Simulation summary

According to DFT-r2SCAN, Sr$_{2}$PtSnO$_{6}$ (P2$_{1}$/c, No. 14) has a F$_{vib}$(50 K) of 58 meV per atom, a F$_{vib}$(100 K) of 56 meV per atom, a F$_{vib}$(200 K) of 45 meV per atom, a F$_{vib}$(298 K) of 26 meV per atom, a F$_{vib}$(600 K) of -71 meV per atom and a F$_{vib}$(1000 K) of -256 meV per atom.

At the DFT-r2SCAN level, Ba(N3)Cl (P21/m) shows a F$_{vib}$(50 K) of 79 meV per atom, a F$_{vib}$(100 K) of 76 meV per atom, a F$_{vib}$(200 K) of 60 meV per atom, a F$_{vib}$(298 K) of 35 meV per atom, a F$_{vib}$(600 K) of -76 meV per atom and a F$_{vib}$(1000 K) of -276 meV per atom.